Simulation summary

| formula | system | method | remark | result |
|---|---|---|---|---|
| Si dangling bond with three N back-bonds plus an added F atom near the interface between Si3N4 and the polar faces of GaN | 1.0 Å into the amorphous Si3N4 from interface 2, the N face, (000-1), of GaN against Si3N4 | r2SCAN meta-GGA | one site in one model; one charge is only metastable; the glass itself may hold the carrier; a lower structure may be missing; the carrier is trapped on other atoms nearby; the same calculation in HSE06 missed its lab check | (+1/0) charge transition level above the VBM of GaN 0.23 eV |
| interstitial O in the near-interface region of the Al2O3/GaN(0001) system | 0.0 Å into the GaN from interface 2, the N face, (000-1), of GaN against Al2O3, bonded to 3 Ga at charge +2, bonded to 3 Al at charge -2 | TASK | one site in one model; a metastable level in HSE06; includes a wider rearrangement of the stack; the defect moves or rebonds away from this site; its depth differs with its charge; the same calculation in HSE06 missed its lab check | (+2/+1) charge transition level above the VBM of GaN 1.44 eV; (+1/0) charge transition level above the VBM of GaN 0.60 eV |
| a Ga vacancy near the interface of pseudomorphic Al0.25Ga0.75N on GaN(0001) | 3.6 Å into the GaN from interface 1, the Ga face, (0001), of GaN against Al0.25Ga0.75N, at a site bonded to 4 N | TASK | one site in one model; the defect moves or rebonds away from this site; the same calculation in HSE06 missed its lab check | (+3/0) charge transition level above the VBM of GaN 0.13 eV |
| Ga vacancy near the GaN(0001)/HfO2 interface | 0.9 Å into the GaN from interface 1, the Ga face, (0001), of GaN against HfO2, at a site bonded to 3 N + 1 O | HSE06 hybrid DFT | one site in one model; a metastable level; this method missed its lab check | (-1/-2) charge transition level above the VBM of GaN 1.64 eV; distance below the GaN CBM of the Fermi level at which charge states -1 and -2 have equal formation energy 1.57 eV; -1/-2 trap level above the valence band edge of amorphous HfO2 2.70 eV; (-1/-2) charge transition level below the CBM of amorphous HfO2 2.86 eV |